Calculated properties

rhombohedral CrCuS2 (11-20) (R3m, no. 160), slab thickness = 7.0 Å
functional: HSE06
net magnetic moment: 0.75 μB/atom

HfZrO4 (Pc), neutral Hf interstitial, 24-atom cell
functional: HSE06@PBE
calculated widest gap near the Fermi level: 3.299 eV
calculated gap between filled and empty levels: 0.778 eV

tetragonal Ge3Si2Sn (I-4m2, no. 119)
functional: PBE
remark: without LO-TO splitting
highest zone-center phonon frequency: 377 cm-1

monoclinic Sb2Se5Sn2 (010) (Cm, no. 8), slab thickness = 5.9 Å
functional: r2SCAN
remark: doubtful: it includes the strain energy of another functional's geometry
surface energy: 0.07 J/m2

SnSiC2 (P3m1), (11-20) surface, 5.0 Å film
functional: PBE
ionization energy: 4.80 eV

ZrTiSi4 (Amm2), (010) surface, 3.6 Å film
functional: PBE
mean distance to the nearest neighbour: 2.434 Å
distance between the film's outermost nuclei: 4.870 Å
shortest distance between two atoms: 2.331 Å

monoclinic GeP4Si2 (P21/m, no. 11)
functional: PBE
mean distance from Si to its 4 nearest neighbours: 2.274 Å
mean distance from Ge to its 4 nearest neighbours: 2.369 Å

Al3PAsSb (Imm2)
functional: HSE06
calculated band gap: 1.80 eV

B20 NiSi (P213), (001) surface, 8.9 Å film
functional: LDA
remark: doubtful: it includes the strain energy of another functional's geometry
surface energy: 1.36 J/m2

Ga13Ge2 (R-3m)
functional: r2SCAN
lattice constant a: 8.317 Å
lattice constant c: 17.47 Å

trigonal Ga3InN4 (P3m1, no. 156), neutral nitrogen-site vacancy (V_N) (site 3 of 4), 32 atoms per supercell
functional: PBEsol
mean outward shift of the defect site's first shell of neighbours: -0.029 Å
largest shift of a host atom: 0.139 Å

trigonal Te
functional: PBEsol
lattice constant a: 4.297 Å
lattice constant c: 5.951 Å
lab value: a = 4.457, c = 5.929 Å (selenium type, hexagonal)

InSb, (110) thin film, thickness t ≈ 9 Å
functional: PBE
electron affinity: 3.86 eV

rutile SnO2 (P42/mnm), (001) surface, 4.8 Å film
functional: PBE0@PBE
ionization energy: 7.97 eV
lab value: SnO2 (P42/mnm): ionisation energy = 7.9 eV (valence band maximum relative to vacuum)

CdTe, (10-10) thin film, t ≈ 12 Å, outermost Te atoms replaced with S
functional: PBE0@PBE
calculated band gap: 2.31 eV

rhombohedral As2CaGa2 (11-20) (R-3m, no. 166), slab thickness = 4.0 Å
functional: MS2
electron affinity: 2.98 eV

tetragonal Br4Cd3F2 (100) (I4/mmm, no. 139), slab thickness = 4.1 Å
functional: PBE+D4
ionization energy: 6.57 eV

MgCdZnCuO4 (Pm)
functional: PBEsol
volume: 12.6 Å³/atom

LiI (Fm-3m), (110) surface, 17.0 Å film
functional: PBE
electron affinity: 2.11 eV
lab value: LiI (Fm-3m): electron affinity = 1.4 eV

monoclinic NbO5Ta (Pm, no. 6), molybdenum substitutional on tantalum (Mo_Ta), 1 in every 4 substituted
functional: PBE
remark: doubtful
substitution energy: 3.60 eV

rhombohedral Al3Cd2CrS8 (R-3m, no. 166)
functional: PBE
calculated band gap: 1.45 eV

TaMoCo4 (F-43m)
functional: PBEsol
lattice constant a: 6.581 Å

In2Ga3AlN6 (P3m1), O substituting for N (site 3 of 6), 1 in 24
functional: PBEsol
remark: doubtful
substitution energy: -1.49 eV

NaCl-type CaSe (110), slab thickness = 10.5 Å
functional: PBE
surface energy: 0.79 J/m2